We ran DFT (r2SCAN) on Au₃Pd (#25) and found that its electron-phonon coupling strength λ is 0.143 and its mean free path of electrons at 300 K is 33.05 nm.